NiAs-type AlAs by HSE06 → average DOS within approximately ±0.2 eV of the Fermi level 0.148 states/eV per atom
ScTe (P63/mmc), +0.8% biaxial strain in the (0001) plane by PET-OMat-S (machine-learned potential) (remark: without LO-TO splitting) → highest phonon wavenumber at q = 0 (without LO–TO splitting) 210 cm⁻¹
HfIr2Ga (I4/mmm), under biaxial strain of -2.4% in the (001) plane by HSE06 → average DOS within approximately ±0.2 eV of the Fermi level 0.206 states/eV per atom, mean magnitude of the group velocity on the Fermi surface 10.25 10⁵ m/s, strain energy Es 20.67 meV per atom, average in-plane stress (σxx + σyy)/2 (tensile > 0) -8.966 GPa
ZnMnF6 (R-3), on the lattice of ZnIrF6 by HSE06 → computed E_gap 4.71 eV
Sr2ScSbO6 (I4/m), under biaxial strain of +1.6% in the (110) plane, other dimensions fixed by r²SCAN → frequency of the lowest Γ-point optical mode (negative values denote imaginary frequencies) -45.98 cm⁻¹, mean electronic dielectric constant ε∞ 3.916, n∞ (orientational average) 1.979
TaMoRu4Pt2 (I4/mmm) by HSE06 → K0 327 GPa
Pd2AuIn (P4/mmm) by LDA → average DOS within approximately ±0.2 eV of the Fermi level 0.179 states/eV per atom
Na2BiInS4 (P2/m) by PBEsol → effective mass of electrons 0.24 m_0